First-principles data

Within r²SCAN, a N_O center in cubic Y₂O₃ (charge +4, C1 symmetry) is found to have a mean distance from N to 2 O neighbours (for the defect's N) of 1.369 Å and a net spin moment of 1 μB. The N_O–In_Sn complex in rutile SnO₂ (P4₂/mnm) (charge +3, C1 symmetry) was studied in PBEsol at r2SCAN's lattice, where its mean distance from N to 2 O neighbours (for the defect's N) equals 1.353 Å.